{"compound": "diffusion of tungsten along the Σ3 (111)[11̄0] symmetrical tilt grain boundary in body-centered cubic molybdenum", "method": "RPBE", "remark": "the same calculation in r2SCAN missed its lab check", "energy change on segregation from the lowest-energy site in bulk Mo (negative if energetically favourable) [eV]": 0.00}